compound, symmetry, case, functional, remark, result
zinc-blende ZnS, F-43m, "Ir on Zn's site, with the pure elements as reservoirs", HSE06, a hybrid suits this metal reservoir poorly; not checked against measurements, "E_form (E_F at midgap) 3.43 eV; defect charge state q (E_F at midgap) 0.00 e; formation energy (charge +2, Fermi level at VBM) 2.17 eV; formation energy (charge +1, Fermi level at VBM) 2.49 eV; formation energy (charge 0, Fermi level at VBM) 3.43 eV; formation energy (charge -1, Fermi level at VBM) 6.01 eV"
amorphous In-Ga-Zn oxide (In:Ga:Zn = 1:3:6), -, "O atom (bonded to 2 Ga and 1 Zn; 2.75 Å from the defect) at an O vacancy (charge 0; the missing O was bonded to 1 In, 1 Ga and 2 Zn; nearest metals In at 1.6 Å, Ga at 1.9 Å, Zn at 2.1 Å, Zn at 2.1 Å and Zn at 3.5 Å)", LAK on r2SCAN geometries, such values missed their lab check; a learned potential made the glass, ¹⁷O quadrupole coupling constant (C_Q) 4.67 MHz
"OH/H-terminated AlN(10-10) (one OH on each surface Al, one H on each surface N)", -, "band of the N-H stretch of hydrogen-bonded NH bonded to three Al (one mode per cell) at the reacting site after the step O-H* + HfCl4 → O-HfCl3* + HCl, cell area 0.9 nm²", HSE06-D3(BJ), the product may have lower forms, harmonic vibrational frequency 3343 1/cm
water-induced Ge–Ge bond scission in the GeH2(GeH3)-GeH3 cluster model of germanium in aqueous solution, -, "direct mechanism in pure water, no adduct, 6 extra explicit H2O", r2SCAN-D4/SMD//B3LYP-D4, this method missed its lab check, "relative Gibbs energy of the pre-reactive complex (25 °C, separated reactants as zero) 20.6 kJ mol⁻¹; Gibbs free energy of the intermediate (bond cleaved, new group on the central atom) relative to the separated reactants at 25 °C 149.8 kJ mol⁻¹; relative Gibbs energy of the post-reaction complex (25 °C, separated reactants as zero) 41.1 kJ mol⁻¹"
unpassivated clean InAs(110) surface, -, "neutral Si atom on In's site, 1.57 nm² surface cell", RPBE//r2SCAN+rVV10, r2SCAN+rVV10 missed its lab check; may include the trapping of the dopant's carrier, "energy change on moving the atom from the sixth layer to the top layer -0.22 eV; segregation energy, 6th atomic layer → 2nd atomic layer (negative = favourable) -0.17 eV; segregation energy from the sixth atomic layer to the third atomic layer, negative if favourable -0.11 eV; segregation energy from layer 6 to layer 4, negative if favorable -0.02 eV"
a shorted capacitor of wurtzite Al0.67Sc0.33N (0001) between Pt(111) electrodes, -, "8 cation planes thick, ordered alloy with zigzag chains of the rarer cation, fcc Pt strained to fit the film, single domain, with In in place of all the outermost cations at its top interface", LDA on r2SCAN+rVV10 geometries, "not checked against measurements; a band edge is near the Fermi level in r2SCAN+rVV10, so carriers may spill into the film; an interface reacted; such voltages were far off in lab checks, mostly with the wrong sign", "built-in voltage (Φ_Bn,top − Φ_Bn,bottom)/q at D = 0 0.77 V"
hexafluorobutadiene adsorbed on bare In0.5Ga0.5As(110), -, "coverage 0.69 per nm², intact", r2SCAN+rVV10, this method missed its lab check; the alloy is an ordered stand-in, adsorption energy (negative if bound) -1.26 eV
reaction Ru(C2H5)Cp(CO)2* → RuCp(CO)2* + C2H5* on Ru(10-11), -, -, r2SCAN+rVV10//rev-vdW-DF2, this method puts whole depositions too far uphill, reaction energy with each species adsorbed separately -1.40 eV
Ru(EtCp)2 + clean Al(111) adsorption system, -, molecularly adsorbed at 0.91 per nm², r2SCAN+rVV10, some Bader basins are ill defined, adsorbate net charge from Bader analysis -0.09 e
vacant Al site near the interface of SiO2 on both polar faces of Al0.25Ga0.75N, -, "d = 5.9 Å from interface 1 on the Al0.25Ga0.75N side, metal-polar Al0.25Ga0.75N (0001) contacting SiO2, 4×N coordination", HSE06, one site in one model; a metastable level; a broken-symmetry spin state; this method missed its lab check, "ε(+1/0) − E_VBM, Al0.25Ga0.75N 0.55 eV; trap level (+1/0) below E_C of Al0.25Ga0.75N 3.17 eV; ε(+1/0) − E_VBM, a-SiO2 1.44 eV; E_CBM(a-SiO2) − ε(+1/0) 6.03 eV"
bare C54-TiSi2(001), -, "surface Ti atom (bonded to 8 Si, and to F of the adsorbate; 0.2 Å above the adsorbate-free surface's top heavy atom; one of 2 alike) beside reacted SF4 (split into S (on Si and Ti), 3 × F (on Ti) and F (on Si and Ti)), coverage 0.64 per nm²", PBEsol ΔSCF on r2SCAN+rVV10 geometries, "its lab check passed, but had no case like this; the thin slab distorts; the surface is metastable, as it has a lower form; other products may be lower", Ti 2p3/2 relative binding energy (substrate line set to zero) 1.06 eV
trinickel silicide, "Pm-3m, #221", Au replacing Si, RPBE on r2SCAN geometries, not checked against measurements, "Au impurity formation energy, referenced to bulk Au and bulk Si 2.82 eV"